DFT results

* reaction Ir(acac)2* + H* → Ir(acac)* + Hacac* on Al/Ir-terminated IrAl(110), Hacac: acetylacetone (enol), acac: acetylacetonate: optB88-vdW//rev-vdW-DF2 (remark: this method puts whole depositions too far uphill) reaction energy (each species adsorbed separately) 0.25 eV
* 5-layer WSe2 with AbA CaC AcA CaC AbA stacking, sites labeled bottom to top, uppercase for anions and lowercase for cations: optB86b-vdW (remark: not checked against measurements) valence band maximum relative to the vacuum above -5.099 eV, conduction band minimum relative to the vacuum above -4.036 eV
* non-crystalline In-Zn oxide of metal composition In:Zn = 1:3, In atom (neighbours O at 2.17, 2.23, 2.23, 2.25, 2.28 and 2.31 Å; nearest metal Zn at 2.89 Å; 4.71 Å from the defect) at an O vacancy (charge +1; the missing O was bonded to 1 In and 3 Zn; nearest metals In at 1.9 Å, Zn at 2.2 Å, Zn at 2.5 Å, Zn at 2.5 Å and In at 3.3 Å): LAK on r²SCAN geometries (remark: a learned potential made the glass; it may ionize in a larger cell; this form is never the stable one in HSE06) net s spin on the atom (in its PAW sphere) 0.008 electrons, net p spin on the atom (in its PAW sphere) 0.000 electrons, net d spin on the atom (in its PAW sphere) 0.000 electrons
* Ta(NtBu)(NEt2)3 adsorbed on TiN(111), with a full layer of NH in the places of the next N, molecularly adsorbed at 0.68 per nm²: vdW-DF2 (remark: not checked against measurements; an idealized termination) adsorption energy (negative if bound) -0.97 eV
* amorphous SiO2 with 4.1 OH per nm², C atom (in C2H5S; bonded to 2 H, C and S) of the adsorbed product of the step OH* + EtSH → SEt* + H2O, coverage 0.69 per nm²: r²SCAN+rVV10 (remark: one small patch, and a learned potential made the glass; the surface is metastable, as it has a lower form; the product may have lower forms) bond length C-H 1.09 Å, bond length C-C 1.52 Å, bond length C-S 1.85 Å, height above the adsorbate-free surface's top heavy atom 1.2 Å
* Br-substituted a-HfO2 (initially bare, 2.5 O nm⁻² replaced, 2 Br for each), surface unit cell of 1.20 nm²: r²SCAN+rVV10 (remark: a rebuilt layer, which a real surface needn't reach; one patch of a glass that a learned potential made) mean Bader charge (added Br bonded to 2 Hf) -0.65 e, mean Br-Hf bond length (added Br bonded to 2 Hf) 2.804 Å
* the reaction CH3N(C)CH2C(CH2)O* + O* → CH3N(C)CH2C(CH)O* + OH* on Ni(111): optB88-vdW//rev-vdW-DF2 (remark: not checked against measurements) reaction energy (each species adsorbed separately) 0.27 eV
* bare W(110) surface, reaction [C5H14NSi]* + HfCp(NMe2)3 → NMe2* + [C5H14NSi]Hf(C5H5)(NMe2)2* (HfCp(NMe2)3 = (cyclopentadienyl)tris(dimethylamido)hafnium) at a full inhibitor layer of (dimethylamino)trimethylsilane (bound by SiMe3(NMe2) → SiC5H14N* + ½ H2; 2.0 per nm²), supercell area 1.48 nm², p_gas = 10 Pa: transition-state theory on rev-vdW-DF2//r²SCAN+rVV10 (remark: not checked against measurements; from a constrained structure, not a true saddle; the final products' energy is unknown; with estimated vibrations) log10 of the net rate per site in s⁻¹, ignoring competing reactions (150 °C) -37.5, log10 of the net rate per site in s⁻¹, ignoring competing reactions (250 °C) -31.7, log10 of the net rate per site in s⁻¹, ignoring competing reactions (350 °C) -27.7
* the gas-phase dissociative electron attachment e⁻ + FSO3H → SO2(OH) + F⁻, parent molecule: fluorosulfonic acid: ωB97M-V//ωB97X-D3(BJ) (remark: not checked against measurements) thermochemical threshold energy at 0 K 1.24 eV
* neutral F atom interacting with a neutral Mn atom in vacuum, lowest electronic state located, positive if the negative end points away from Mn: scalar-relativistic r²SCAN dipole moment (1.5 Å apart) -0.18 D
* 5-layer stack of MoS2 in AbA BcB CaC AbA BaB stacking, sites labeled bottom to top, uppercase for anions and lowercase for cations: HSE06 on r²SCAN+rVV10 geometries (remark: not checked against measurements) theoretical band gap 1.4 eV
* beta-silicon nitride, C–P complex (C(Si)–P(Si)), charge +1, atom: P with 4 N at 1.55 to 1.69 Å, part of the defect: HSE06 ΔSCF on r²SCAN geometries (remark: such values missed their lab check, which had only other elements) core-level P 2p binding-energy shift (relative to P on Si's site at charge +1) -1.07 eV
* rutile titania, Cu on the Ti site (Cu(Ti)), charge +2, spin 5/2, about C1 symmetry, nucleus: Ti with 6 O at 1.82 to 2.13 Å, 3.19 Å from the atom with the most spin: PBEsol on HSE06 geometries (remark: a lower, rearranged state exists; not a gapped ground state in this method) net spin on the atom (in its Voronoi cell) -0.033 electrons
* Ru thermal ALD process Ru(EtCp)2/N2H4 on Ru(0001), doses: 10 Pa for 2 s then 100 Pa for 10 s, with 5 s purges: a mean-field microkinetic model on optB88-vdW//rev-vdW-DF2 (worse than guessing on published processes) (remark: this model missed its lab check; the model has no sink for the precursor's carbon, so any that stays limits growth) lowest temperature of the ALD window (scanned from 50 to 400 °C) 325 °C
* low-density a-InGaZnO4 (ρ = 5.53 g/cm³), Ga atom (neighbours O at 1.83, 1.85 and 1.87 Å; H at 1.60 Å; nearest metal Zn at 2.89 Å; 1.6 Å from the defect) at an O vacancy holding one H (charge +1; as H on metal; the missing O was bonded to 1 In and 2 Ga; nearest metals Ga at 1.7 Å, In at 2.2 Å, Ga at 2.5 Å, Zn at 3.0 Å and Ga at 3.5 Å): LAK on r²SCAN geometries (remark: such values missed their lab check; a learned potential made the glass) quadrupole coupling C_Q of ⁷¹Ga 13.5 MHz, field-gradient asymmetry η 0.74
* O vacancy in the vicinity of the a-SiO2/a-HfO2 interface, 1.5 Å into the amorphous SiO2 from interface 1, total charge +1, reaction: H in the O vacancy → the vacancy + H on a nearby anion: r²SCAN + transition-state theory with a kT/h prefactor (remark: one path at one site in one model; more than one step, with one saddle converged; not checked against measurements) log10 of the zero-point-corrected forward rate per second (at 125 °C) -18.4, log10 of the zero-point-corrected forward rate per second (at 400 °C) -5.4, log10 of the zero-point-corrected reverse rate per second (at 125 °C) 9.1, log10 of the zero-point-corrected reverse rate per second (at 400 °C) 10.9
* gaseous In(allyl)Me2⁺, doublet, cation of: (allyl)dimethylindium: ωB97X-D3(BJ) zero-point energy 3.830 eV
* the gas-phase ligand exchange Pt(CH3)3Cp + AlH3 → PtH(CH3)2Cp + AlH2(CH3): PW6B95-D3(BJ)//ωB97X-D3(BJ) (remark: not checked against measurements) transition-state enthalpy at 298 K (relative to the separated reactants, singlet path, step 2 of 2) -28.1 kJ/mol
* the aqueous half-reaction [Ru(C3H4N2)(H2O)5]³⁺ + e⁻ ⇌ [Ru(C3H4N2)(H2O)5]²⁺, ligand, in any protonation state: pyrazole: r²SCAN-D4/SMD//B3LYP-D4 with 12 explicit outer waters (remark: the method's mean absolute error on like measurements is 0.30 V) standard reduction potential vs SHE -0.02 V
* gas-phase electron-impact dissociative ionization WF2Cl3 + e⁻ → Cl⁺ + WF2Cl2 + 2e⁻: B2GP-PLYP-D3(BJ)//ωB97X-D3(BJ) (remark: not checked against measurements) thermochemical threshold energy at 0 K 16.32 eV
* interstitial H at the coincidence interface of tetragonal MoSi2(110) with Ru(0001), 1.24 nm² of interface per solute atom, supercell with 7:19 surface cells, rotation angle 4.2°, in-plane strains in Ru of 1.6% and 1.3%: DFT (PBEsol) (remark: not checked against measurements; an idealized interface, with no sites tried inside the Ru) segregation energy from an interstitial site in bulk MoSi2 (negative if bound) (most stable site) -0.99 eV
* GaN, layered hexagonal, buckling suppressed by constraint, B dopant on 12.5% of cation sites, 0 GPa, Ga42B6N48 quasirandom supercell, single configuration: HSE06 on r²SCAN+rVV10 geometries (remark: this method missed its lab check) theoretical band gap (counting any defect levels) 3.2 eV
* hydroxylated α-Al2O3(0001) with 15.3 bridging OH/nm², reaction O-H* + O-SiCl3* → (O)2SiCl2* + HCl (later ligand exchange; following O-H* + SiCl4 → O-SiCl3* + HCl; the grafted Si is bonded to one O of the surface), surface cell area 1.37 nm²: transition-state theory on RPBE//r²SCAN+rVV10 (remark: r2SCAN+rVV10 missed its lab check on barriers; the products lie above the transition state) log10 of the rate constant of crossing the barrier in s⁻¹ (100 °C) 1.7, log10 of the rate constant of crossing the barrier in s⁻¹ (200 °C) 3.9, log10 of the rate constant of crossing the barrier in s⁻¹ (300 °C) 5.2, log10 of the rate constant of crossing the barrier in s⁻¹ (400 °C) 6.2
* (0001) slab in vacuum with 3 cation layers cleaved from bulk wurtzite ZnO (space group P6_3mc), bare, faces named by its polarization as cut: r²SCAN+rVV10 (remark: not checked against measurements; the film left that phase as it relaxed, and what it became depends on the search) mean cation Bader charge in cation layer 1 (counted from the polarization's positive face) 1.27 e, mean cation Bader charge in cation layer 2 (counted from the polarization's positive face) 1.28 e, mean cation Bader charge in cation layer 3 (counted from the polarization's positive face) 1.27 e